Crystal & Space group & Case & Functional & Remark & Result \\
\hline
In3P2As & P-3m1 & - & optB88-vdW & - & formation energy -0.03 eV per atom \\
Ba$_{2}$Li & No. 140 & - & PET-MAD-S 1.6 (machine-learned potential) & - & formation energy 0.02 eV per atom \\
La$_{2}$Br$_{4}$ICl & No. 38 & +3.6% [010]/[100] shear strain & r2SCAN meta-GGA & - & static dielectric constant 8.8 \\
Ti$_{4}$AuCu & No. 123 & - & GGA-PBEsol & - & resistivity times mean free path, ρλ (in the basal plane) 15.50 10⁻¹⁶ Ω m²; resistivity times mean free path, ρλ (along c) 20.76 10⁻¹⁶ Ω m²; Poisson's ratio (Hill average) 0.332; longitudinal speed of sound in a polycrystal 5.185 km/s; transverse speed of sound in a polycrystal 2.599 km/s; elastic Debye temperature 346.7 K \\
ordered Sn$_{0.625}$Si$_{0.375}$ & No. 8 & - & GFN1-xTB (tight binding) & - & volume 29.0 Å³ per atom \\
CdI2-type HfSe$_{2}$ & - & - & rVV10 & - & volume 25.8 Å³ per atom \\
K$_{2}$YBiSe$_{4}$ & No. 10 & - & HSE06 hybrid DFT & - & volume 29.8 Å³ per atom \\
ordered MnIn$_{0.5}$Al$_{0.5}$ & No. 123 & lattice parameters set to Mn$_{2}$InGa values & r2SCAN meta-GGA & doubtful & lowest optical phonon at the zone centre (negative if imaginary) 104.1 cm⁻¹ \\
ordered Ge$_{0.3}$Si$_{0.7}$ & No. 44 & - & GGA-PBEsol & - & hole mass (harmonic mean over directions) 0.184 m_e; shear modulus (Hill average) 58.50 GPa; Young's modulus (Hill average) 143.1 GPa; Poisson's ratio (Hill average) 0.223; Vickers hardness (empirical estimate) 8.833 GPa \\
Si$_{3}$Te$_{4}$ & No. 166 & - & vdW-DF3-opt1 & - & volume 25.5 Å³ per atom \\
ScInAl$_{2}$N$_{4}$ & No. 12 & - & optB88-vdW & doubtful: it includes the strain energy of another functional's geometry & formation energy -1.29 eV per atom \\
Hf$_{2}$NbInC & No. 123 & - & SG4 & - & calculated band gap 0.00 eV \\
K$_{2}$NaIrH$_{6}$ & No. 225 & (110) plane strained biaxially by +0.8% & GGA-PBEsol & - & volume 12.9 Å³ per atom \\
Cs$_{4}$BeAs$_{2}$ & No. 166 & - & PET-OMat-S (machine-learned potential) & - & elastic constant C44 4.50 GPa; Poisson's ratio (Hill average) 0.283; longitudinal speed of sound in a polycrystal 2.287 km/s; transverse speed of sound in a polycrystal 1.258 km/s; elastic Debye temperature 117.7 K \\
NbSe$_{2}$Br$_{2}$ & No. 2 & - & rev-vdW-DF2 & - & formation energy -0.91 eV per atom \\
NaBeAs & No. 187 & - & PET-OMAD-S (machine-learned potential) & - & formation energy -0.36 eV per atom \\
Sc2ZrN2 & Immm & - & r2SCAN meta-GGA & - & volume 14.2 Å³ per atom \\
Hf2Ta2CN3 & P3m1 & on the lattice of Hf2Zr2CN3 & HISS & - & density of states within about 0.2 eV of the Fermi level 0.297 states/eV per atom \\
Sc$_{2}$Al$_{3}$Ge & No. 166 & - & r2SCAN meta-GGA & - & phonon-limited resistivity at 300 K 17.1 μΩ cm \\
Ti$_{2}$VCu & No. 131 & - & r2SCAN meta-GGA & - & volume 14.4 Å³ per atom \\
P$_{2}$Te$_{5}$ & No. 12 & - & DFT-LDA & - & lowest optical phonon at the zone centre (negative if imaginary) 53.97 cm⁻¹ \\
Rb$_{4}$MgP$_{2}$ & No. 166 & - & DFT-LDA & - & formation energy -0.40 eV per atom \\
NbNi$_{4}$Al$_{5}$ & No. 123 & - & HSE06 hybrid DFT & - & calculated band gap 0.00 eV \\
MgIn$_{2}$Te$_{4}$ & No. 121 & - & r2SCAN meta-GGA & - & volume 36.0 Å³ per atom \\
Ga$_{4}$C$_{2}$SSe & No. 82 & - & GGA-PBEsol & - & hole mass (harmonic mean over directions) 0.285 m_e; shear modulus (Hill average) 63.15 GPa; Young's modulus (Hill average) 158.4 GPa; elastic constant C11 168.0 GPa; elastic constant C12 72.83 GPa \\
RbKMg2Sb2 & P4mm & - & MACE-MPA-0 (machine-learned potential) & - & lowest optical phonon at the zone centre (negative if imaginary) 68.56 cm⁻¹ \\
LaPt$_{5}$P & No. 123 & - & r2SCAN meta-GGA & - & volume 17.3 Å³ per atom \\
TiRuRhAl & F-43m & - & r2SCAN meta-GGA & - & lattice constant a 6.051 Å; density 8.357 g/cm³; mean distance to the nearest neighbour 2.620 Å \\
KRbNaBiF6 & F-43m & - & SevenNet-l3i5 (machine-learned potential) & - & volume 18.9 Å³ per atom \\
TaRh$_{2}$Ga & No. 123 & - & PET-MAD-S 1.6 (machine-learned potential) & without LO-TO splitting & highest zone-center phonon 221 cm⁻¹ \\
ScZn$_{2}$SbS$_{6}$ & No. 146 & - & GGA-PBEsol & doubtful & mean electronic relative permittivity 14.23; long-wavelength refractive index (mean over directions) 3.773 \\
Ti$_{2}$NbIr & No. 131 & - & MS-PBEl & - & calculated band gap 0.00 eV \\